First-principles data

Crystal & Case & Method & Remark & Co 2p3/2 core-level binding energy relative to E_F (calibrated against one experimental peak) [eV] \\
\hline
clean Co(0001) & surface Co atom (bonded to 9 Co, and to F of the adsorbate; 0.1 Å above the adsorbate-free surface's top heavy atom; one of 3 alike) beside reacted CF2 (split into CF (on Co) and F (on Co)), coverage 1.19 per nm² & r2SCAN ΔSCF on r2SCAN+rVV10 geometries & its lab check passed, but had no case like this; its calibration, in a metal, may not carry over; other products may be lower; about the mean of a spin-split line & 778.36 \\